First-principles data

Fe4 Pd1 Pt4 (I4/mmm, no. 139) was studied in EAM (force field), where its volume equals 13.0 Å³/atom. Within HISS+SOC, O4 Pd1 Sr2(010) surface (Pbam, no. 55) (thickness t = 14.6 Å) is found to have a theoretical smallest direct gap of 3.078 eV. Within HSE06, Ag2 Se4 W1 (I4̄2m, no. 121) is found to have a theoretical band gap of 1.69 eV. Within OFR2, Cs1 Cu1 Na2 S2 (I4/mmm, no. 139) is found to have a theoretical smallest direct gap of 2.619 eV. Within PET-OMAD-S (machine-learned potential), Pt7Cu2 (P-31m) is found to have an elastic constant C44 of 50.86 GPa, a Poisson's ratio (Hill average) of 0.364, a longitudinal speed of sound in a polycrystal of 4.191 km/s, a transverse speed of sound in a polycrystal of 1.936 km/s and an elastic Debye temperature of 267.4 K. A neutral Ga vacancy in MnRh2Ga4 (P4/mmm) (28-atom cell, from the pure elements) was studied in MACE-MPA-0 (machine-learned potential), where its formation energy equals 1.89 eV. The neutral sulfur self-interstitial (Sᵢ) in Cd6 Hg1 S4 Se3 (R3m, no. 160) (vs. pure elements, 42 atoms/cell) was studied in MS0 (remark: doubtful: it includes the strain energy of another functional's geometry), where its formation energy equals 1.36 eV. Bi incorporated on the Al sublattice in L21 NbRu2Al (1 in every 8 substituted) was studied in LDA, where its substitution energy equals 3.63 eV. Within PBEsol, palladium-site lutetium (Lu_{Pd}) (site 1 of 2) in D022 Pd₃In (with 6.67% lutetium) is found to have a density of states within about 0.4 eV of the Fermi level of 0.386 states/eV per atom. Within PET-OMat-S (machine-learned potential), Cr1 Ga1 Ir1 Ru1(110) surface (F4̄3m, no. 216) (thickness t = 10.5 Å) (remark: not the ground state) is found to have a surface energy of 2.18 J/m2. Within HSE06, Ba2 F6 Ni1(101̄0) surface (P3̄m1, no. 164) (thickness t = 9.9 Å) is found to have an electron affinity of 0.57 eV. Within r2SCAN, Ba4 Bi4 Ca3 Sr1 (I4̄2m, no. 121) is found to have a density of 5.459 g/cm³, a mean distance to the nearest neighbour of 3.503 Å, a lattice constant a of 7.216 Å, a lattice constant c of 18.61 Å, a mean distance from Ca to its 8 nearest neighbours of 3.504 Å and a mean distance from Sr to its 8 nearest neighbours of 3.525 Å. Al2 As3 B1(100) surface (I4̄m2, no. 119) (thickness t = 7.5 Å) was studied in N12-SX, where its theoretical band gap equals 0.78 eV. D03 Mg₃Pr(110) surface (thickness t = 5.2 Å) was studied in mBEEF, where its largest spin moment on one atom equals 2.345 μB. Within rVV10, N substituting for S (site 6 of 10) in ZrTi2Sn2S10 (P3m1) (1 in 30) is found to have a net spin moment of the cell of 1 μB and a largest spin moment on one atom of 0.592 μB. Within HSE12s, a neutral gold-site vacancy (V_{Au}) (site 2 of 3) in Al1 Au5 Pd6 (Immm, no. 71) (24 atoms/cell) is found to have a density of states within about 0.4 eV of the Fermi level of 0.234 states/eV per atom.